Computed values

Calculations on hcp Y with SCAN yield a net magnetic moment μ of 0.7 μB per atom.
With B3LYP, we obtain for FeB-type PtY a unit-cell edge length a of 7.140 Å, a cell parameter along the b axis of 4.549 Å and a lattice constant c of 5.646 Å.